DFT results

cubic Sc16Zn7RaO32 (space group P-43m, #215), compare: mixture by LDA => calculated band gap in LDA 3.36 eV
rhombohedral Y3Si2 (space group R-3, #148), compare: mixture by LDA => calculated band gap in LDA 0.00 eV
K4Zr3Se6 (space group R-3m), compare: mixture by LDA => calculated band gap in LDA 0.00 eV
triclinic PtMg5Ca18O24 (space group P-1, #2), compare: mixture by LDA => calculated band gap in LDA 1.62 eV
monoclinic Si4N5 (space group C2/m, #12), compare: mixture by LDA => calculated band gap in LDA 2.77 eV
Nb2O5 (space group Pnma), compare: structure by LDA => calculated band gap in LDA 2.49 eV; vs observed: Nb2O5 (phase not stated): band gap = 3.4 eV (n-type)
LaCeO2 (space group P-6m2), compare: mixture by LDA => calculated band gap in LDA 0.00 eV
cubic Be2NiCo (space group Fm-3m, #225), compare: elements by LDA => calculated band gap in LDA 0.00 eV